DFT results

At the r²SCAN level, In₂Ge₂ScGaTe₆ (C2) shows a mean bond length at the Ga site for 6-fold coordination of 3.083 Å and a mean bond length at the Sc site for 6-fold coordination of 2.963 Å.
According to HSE, gallium vanadate (C2/m) has a mean bond length at the Ga site for 6-fold coordination of 1.976 Å.
According to HSE, ScInGa2N4 (Cm) has a mean bond length at the Ga site for 6-fold coordination of 2.174 Å.